Calculated properties

formula & space group & system & theory & remark & result \\
\hline
acidic Ge–N hydrolysis of GeF$_3$-NHGe(OH)$_3$ (oxidized Ge nitride surface cluster) with H$_3$O⁺(aq) & - & microsolvated by 3 extra waters, 1 mol/L etchant, associative route & ωB97M-V/SMD//B3LYP-D4 & this method missed its lab check; in ωB97M-V/SMD it lies below a neighboring minimum, so is no barrier from that side; probably too high, as the hydronium must stay beside the bond & first transition-state free energy referenced to the reactants at infinite separation (germanium–oxygen bond formation, 25 °C) 33.0 kJ mol⁻¹; G$_{rel}$ of the 3rd TS (H transfer, T = 25 °C, zero at separated reactants) 1.0 kJ mol⁻¹ \\
RhSi & No. 62 & I$_\text{i}$, another low-energy configuration, substitutional I on the Si sublattice with the ejected Si left off-lattice, I with 6 Rh and 3 Si neighbors and 0.10 Å from the closest Si site of the perfect crystal & r²SCAN & - & shortest iodine-rhodium distance 2.55 Å; shortest iodine-silicon distance 2.86 Å \\